Q: What does r2SCAN give for CuGe12Si16P3 in P1?
A: The mean Bader basin volume (Cu) is 15.7 Å³, the mean Bader basin volume (Ge) is 22.3 Å³, the mean Bader basin volume (Si) is 19.2 Å³ and the mean Bader basin volume (P) is 23.6 Å³.

Q: What does r2SCAN give for BaAg5In in I-4m2?
A: The mean Bader basin volume (Ba) is 24.8 Å³, the mean Bader basin volume (Ag) is 21.5 Å³ and the mean Bader basin volume (In) is 21.2 Å³.

Task: estimate the r2SCAN+rVV10 result for C9H13NO3S2 in Pmn21.
Answer: mean Bader basin volume (C) 10.0 Å³, mean Bader basin volume (H) 5.4 Å³, mean Bader basin volume (O) 17.8 Å³, mean Bader basin volume (N) 7.4 Å³ and mean Bader basin volume (S) 16.6 Å³

Q: What does r2SCAN give for HfNbRu2 in Fm-3m?
A: The mean Bader basin volume (Hf) is 12.5 Å³, the mean Bader basin volume (Nb) is 13.8 Å³ and the mean Bader basin volume (Ru) is 19.4 Å³.

Q: What does r2SCAN give for Li3CuNp2Se6 in C2/m?
A: The mean Bader basin volume (Li) is 4.0 Å³, the mean Bader basin volume (Cu) is 14.3 Å³, the mean Bader basin volume (Np) is 19.9 Å³ and the mean Bader basin volume (Se) is 33.4 Å³.

Task: estimate the r2SCAN result for fluorite-type uranium dinitride.
Answer: mean Bader basin volume (U) 14.2 Å³ and mean Bader basin volume (N) 11.1 Å³

Q: What does r2SCAN give for La3Rh2Ga9 in Immm?
A: The mean Bader basin volume (La) is 21.4 Å³, the mean Bader basin volume (Rh) is 20.4 Å³ and the mean Bader basin volume (Ga) is 18.3 Å³.

Q: What does r2SCAN+rVV10 give for Tl4SnS3 in P4/ncc?
A: The mean Bader basin volume (Tl) is 28.4 Å³, the mean Bader basin volume (Sn) is 23.7 Å³ and the mean Bader basin volume (S) is 26.6 Å³.

Q: What does r2SCAN give for Rb2Zr(PO4)2 in P-3?
A: The mean Bader basin volume (Rb) is 26.7 Å³, the mean Bader basin volume (Zr) is 10.0 Å³, the mean Bader basin volume (P) is 2.7 Å³ and the mean Bader basin volume (O) is 17.2 Å³.

Q: What does r2SCAN give for CaPd2Al2 in I4/mmm?
A: The mean Bader basin volume (Ca) is 13.9 Å³, the mean Bader basin volume (Pd) is 29.2 Å³ and the mean Bader basin volume (Al) is 11.1 Å³.

Q: What does r2SCAN give for Ca2PtAu3Ge4 in P-4m2?
A: The mean Bader basin volume (Ca) is 14.4 Å³, the mean Bader basin volume (Pt) is 24.0 Å³, the mean Bader basin volume (Au) is 25.4 Å³ and the mean Bader basin volume (Ge) is 18.2 Å³.

Q: What does r2SCAN+rVV10 give for La6Si2AsTe3 in C2/m?
A: The mean Bader basin volume (La) is 24.1 Å³, the mean Bader basin volume (Si) is 37.3 Å³, the mean Bader basin volume (As) is 36.5 Å³ and the mean Bader basin volume (Te) is 43.1 Å³.

Task: estimate the r2SCAN+rVV10 result for Bi3Te4 in R-3m.
Answer: mean Bader basin volume (Bi) 28.9 Å³ and mean Bader basin volume (Te) 38.6 Å³

Q: What does r2SCAN+rVV10 give for Hg2SBrCl in C2/m?
A: The mean Bader basin volume (Hg) is 24.9 Å³, the mean Bader basin volume (S) is 25.7 Å³, the mean Bader basin volume (Br) is 33.7 Å³ and the mean Bader basin volume (Cl) is 31.5 Å³.

Q: What does r2SCAN+U give for Tl2BaWF8 in P-1?
A: The mean Bader basin volume (Tl) is 30.5 Å³, the mean Bader basin volume (Ba) is 25.4 Å³, the mean Bader basin volume (W) is 11.5 Å³ and the mean Bader basin volume (F) is 15.4 Å³.

Q: What does r2SCAN+U give for CaCo3(CO3)4 in P1?
A: The mean Bader basin volume (Ca) is 12.1 Å³, the mean Bader basin volume (Co) is 9.3 Å³, the mean Bader basin volume (C) is 2.9 Å³ and the mean Bader basin volume (O) is 12.9 Å³.

Task: estimate the r2SCAN result for barium bismuthate in C2/m.
Answer: mean Bader basin volume (Ba) 23.8 Å³, mean Bader basin volume (Bi) 16.5 Å³ and mean Bader basin volume (O) 14.9 Å³

Task: estimate the r2SCAN+rVV10 result for Y2AtCl2 in C2/m.
Answer: mean Bader basin volume (Y) 23.0 Å³, mean Bader basin volume (At) 45.3 Å³ and mean Bader basin volume (Cl) 27.2 Å³

Q: What does r2SCAN give for ZnGa3Al2 in P-1?
A: The mean Bader basin volume (Zn) is 15.5 Å³, the mean Bader basin volume (Ga) is 19.8 Å³ and the mean Bader basin volume (Al) is 13.0 Å³.

Q: What does r2SCAN+rVV10 give for CsBaVS4 in Pnma?
A: The mean Bader basin volume (Cs) is 36.3 Å³, the mean Bader basin volume (Ba) is 26.8 Å³, the mean Bader basin volume (V) is 9.4 Å³ and the mean Bader basin volume (S) is 32.4 Å³.

Task: estimate the r2SCAN+rVV10 result for Cd3SeS2 in Fdd2.
Answer: mean Bader basin volume (Cd) 21.0 Å³, mean Bader basin volume (Se) 33.9 Å³ and mean Bader basin volume (S) 29.7 Å³

Task: estimate the r2SCAN+U result for K2Fe2O(AsO4)2 in Pnma.
Answer: mean Bader basin volume (K) 20.5 Å³, mean Bader basin volume (Fe) 7.7 Å³, mean Bader basin volume (As) 7.9 Å³ and mean Bader basin volume (O) 16.1 Å³

Task: estimate the r2SCAN+rVV10 result for RbV2PS10 in Pc.
Answer: mean Bader basin volume (Rb) 28.3 Å³, mean Bader basin volume (V) 8.8 Å³, mean Bader basin volume (P) 9.5 Å³ and mean Bader basin volume (S) 25.9 Å³

Q: What does r2SCAN give for Cu2Au5Ga in I4/mmm?
A: The mean Bader basin volume (Cu) is 11.6 Å³, the mean Bader basin volume (Au) is 18.2 Å³ and the mean Bader basin volume (Ga) is 13.1 Å³.

Q: What does r2SCAN+U give for K2CeNb5O15 in P4/mbm?
A: The mean Bader basin volume (K) is 18.8 Å³, the mean Bader basin volume (Ce) is 16.4 Å³, the mean Bader basin volume (Nb) is 8.9 Å³ and the mean Bader basin volume (O) is 14.2 Å³.

Q: What does r2SCAN give for calcium orthostannate in Pbam?
A: The mean Bader basin volume (Ca) is 11.7 Å³, the mean Bader basin volume (Sn) is 10.4 Å³ and the mean Bader basin volume (O) is 14.4 Å³.

Task: estimate the r2SCAN result for Mg2Co2P in P4/mbm.
Answer: mean Bader basin volume (Mg) 5.8 Å³, mean Bader basin volume (Co) 18.5 Å³ and mean Bader basin volume (P) 21.0 Å³

Q: What does r2SCAN+rVV10 give for SrLa5Te6 in C2/m?
A: The mean Bader basin volume (Sr) is 19.7 Å³, the mean Bader basin volume (La) is 25.0 Å³ and the mean Bader basin volume (Te) is 44.1 Å³.

Task: estimate the r2SCAN result for Zr2Pd5Pt in Pbam.
Answer: mean Bader basin volume (Zr) 12.3 Å³, mean Bader basin volume (Pd) 16.8 Å³ and mean Bader basin volume (Pt) 19.4 Å³

Task: estimate the r2SCAN result for Sr2Ir3ZnGe4 in P-4m2.
Answer: mean Bader basin volume (Sr) 17.3 Å³, mean Bader basin volume (Ir) 24.4 Å³, mean Bader basin volume (Zn) 15.0 Å³ and mean Bader basin volume (Ge) 17.2 Å³

Task: estimate the r2SCAN result for PuNi3 in R-3m.
Answer: mean Bader basin volume (Pu) 18.6 Å³ and mean Bader basin volume (Ni) 12.5 Å³

Task: estimate the r2SCAN result for ScCrC2 in P63/mmc.
Answer: mean Bader basin volume (Sc) 9.5 Å³, mean Bader basin volume (Cr) 9.3 Å³ and mean Bader basin volume (C) 11.4 Å³